Si2H6* dissociation to 2 SiH3* on Mo(110) pre-covered with 8.0 O atoms/nm² (1.12 nm² cell) was studied in optB88-vdW//rev-vdW-DF2 (remark: the same calculation in rev-vdW-DF2 missed its lab check on clean surfaces' barriers; the layer rearranges into a higher form than its reference, and a lower one may exist), where its E_TS relative to the gas-phase reactant equals -1.47 eV.